First-principles data

| compound | case | functional | remark | net Ru growth per cycle at 400 °C [atoms/nm²] |
|---|---|---|---|---|
| two-step (AB) thermal ALD of Ru on single-crystal Ru(10-11), A = RuO4, B = CH3OH | doses: 10 Pa for 2 s then 100 Pa for 10 s, with 5 s purges | a mean-field microkinetic model on rev-vdW-DF2 (worse than guessing on published processes) | this model missed its lab check; unlimited, CVD-like growth from an endless supply of gas, with solid RuO2 favoured; the precursor alone deposits more if its residues can form a compound | 0.56 |